DFT results

Crystal & System & Theory & Remark & Result \\
\hline
Si(100)-(2×1), with one H on each dimer atom & band of the C-H stretch of CH bonded to two C and Ru (5 modes per cell) at the reacting site after the step Si-H* + RuCp2 → Si-Ru(C5H5)* + CpH, 1.2 nm² cell & rev-vdW-DF2 & not checked against measurements; the product may have lower forms & IR intensity per cell from the dynamic dipole normal to the surface 0.3 km/mol \\
α-cristobalite SiO$_2$(101) with a single-silanol density of 4.9 nm⁻² & band of the O-H stretch of weakly hydrogen-bonded OH bonded to Hf and Si (one mode per cell) at the reacting site after the step Hf-O-H* + ZrCl4 → Hf-O-ZrCl3* + HCl (earlier: HfCl4 binds at O-H and loses Cl as HCl, then H2O replaces the grafted group's Cl with OH, releasing HCl (three times)), 1.6 nm² cell & PBEsol & not checked against measurements; the product may have lower forms; rough, from few k-points & integrated IR absorption intensity per cell, summed over both in-plane polarisations 380 km/mol \\